tetragonal FeRhNi₂ (P4/mmm, No. 123) by DFT (PBEsol) → volume 12 Å³ per atom
monoclinic InGaAlSb₃ (Cm, No. 8), -3% [001] uniaxial strain by r2SCAN meta-GGA → volume 31 Å³ per atom
trigonal In₄Ga₂P₅As (P3m1, No. 156) by HSE06 hybrid DFT → theoretical band gap 0.9 eV
monoclinic Zr₄AsSe₅ (C2/m, No. 12) by r2SCAN meta-GGA → formation energy -1.5 eV per atom
Pb3ZrTi2O9 (Pm) by DFT-LDA → theoretical smallest direct gap 2.211 eV
tetragonal Au₅Al (P4/mmm, No. 123), under biaxial strain of -0.8% in the (001) plane by EAM (force field) (remark: doubtful: it relaxed to a cell whose proportions differ from the given one's by over 8%) → volume 17 Å³ per atom
Sc6ZrTa (Pmm2) by r2SCAN meta-GGA → density 4.868 g/cm³, mean distance to the nearest neighbour 3.114 Å, lattice constant a 5.065 Å, lattice constant b 6.474 Å, lattice constant c 5.638 Å, mean distance from the Ta site to its 12 nearest neighbours 3.168 Å
BaZnPb6 (P4/mmm) by DFT (PBEsol) → elastic constant C33 66.16 GPa, elastic constant C44 1.82 GPa, Poisson's ratio (Hill average) 0.433
Au2GaS3 (Cc) by DFT (PBEsol) → mean distance from the S site to its 4 nearest neighbours 2.484 Å
orthorhombic Fe₃Pd₃Ni₂ (Pmmm, No. 47) by TPSS → theoretical band gap 0.0 eV
cubic Pt₆GaSn (Fm3̄m, No. 225), external pressure of 6 GPa by DFT (PBEsol) → volume 15 Å³ per atom
cubic TaCo₂Cu (Fm3̄m, No. 225) by DFT (PBEsol) → volume 12 Å³ per atom
delafossite copper indium oxide by r2SCAN+D3(BJ)+SOC → mean electron effective mass 0.51 electron masses
orthorhombic NbV₂Si (Ama2, No. 40) by r2SCAN meta-GGA → density of states within about 0.2 eV of the Fermi level 1.207 states/eV per atom
tetragonal Sc₃IrZn₂ (I4/mmm, No. 139), 67% unlike-species pairs, I4/mmm ordering by r2SCAN meta-GGA → density of states within about 0.4 eV of the Fermi level 0.526 states/eV per atom, energy relative to the P4/mmm order -20.25 meV/atom
B2 NiMn, under biaxial strain of +1% in the (001) plane by r2SCAN meta-GGA → net magnetic moment 2.4 μB per atom
rhombohedral Mg₃IrO₆ (R3̄, No. 148), under biaxial strain of +2% in the (0001) plane by AM05 → volume 11 Å³ per atom
Co2Ni3 (Immm), on the lattice of Rh2Ni3 by r2SCAN meta-GGA → density of states within about 0.2 eV of the Fermi level 0.874 states/eV per atom, spin polarisation near the Fermi level -68.71 %, largest spin moment on one atom 2.051 μB
trigonal Hf₂TaS₅Te (P3m1, No. 156) by r2SCAN+rVV10 → volume 23 Å³ per atom
tetragonal TiPt₂Al (P4/mmm, No. 123) by PET-OMat-S (machine-learned potential) → volume 15 Å³ per atom
monoclinic La₂YIn₃Te₆ (C2/m, No. 12) by HSE12s → theoretical smallest direct gap 1.234 eV, hole mass (harmonic mean over directions) 0.178 m_e
tetragonal RbCdCl₂Br (P4/mmm, No. 123), +2% [001] uniaxial strain by r2SCAN meta-GGA → volume 30 Å³ per atom
trigonal Ce₂NOCl (P3m1, No. 156), 100% unlike-species pairs, P3m1 ordering by HSE06 hybrid DFT → net magnetic moment 0.4 μB per atom
triclinic CuAsN₂ (P1, No. 1) by PET-MAD-S 1.6 (machine-learned potential) → bulk modulus 118 GPa
trigonal MgPd₃Cu₂ (P3̄m1, No. 164), under biaxial strain of +3% in the (101̄0) plane by rSCAN (remark: doubtful: the k-mesh, or the interpolation on it, may be too coarse) → density of states within about 0.2 eV of the Fermi level 0.211 states/eV per atom
cubic CdSnBi₂ (Fm3̄m, No. 225), external pressure of 6 GPa by MS-PBEl → volume 26 Å³ per atom
marcasite iron disulfide, +1.2% [010] uniaxial strain by HSE06 hybrid DFT → theoretical smallest direct gap 2.637 eV
monoclinic CoTi₂Si₂ (C2/m, No. 12) by PET-OMat-S (machine-learned potential) → volume 14 Å³ per atom
monoclinic monocalcium aluminate (CaAl₂O₄) (P2₁/m, No. 11) by r2SCAN meta-GGA → formation energy -3.4 eV per atom [measured: CaAl2O4 (P21/c): formation enthalpy -2321.3 kJ/mol (298 K)]
tetragonal YZnIn₂ (P4/nmm, No. 129) by DFT (PBEsol) → density of states within about 0.2 eV of the Fermi level 0.421 states/eV per atom
monoclinic Sc₆Bi₂SbTe₃ (C2/m, No. 12), under biaxial strain of -3% in the (001) plane by HSE06 hybrid DFT → density of states within about 0.4 eV of the Fermi level 0.429 states/eV per atom, energy relative to the unstrained cell 15.01 meV/atom, mean in-plane stress, positive in tension -3.103 GPa
In5PAs3Sb (Imm2) by PET-OMAD-S (machine-learned potential) → elastic Debye temperature 226.8 K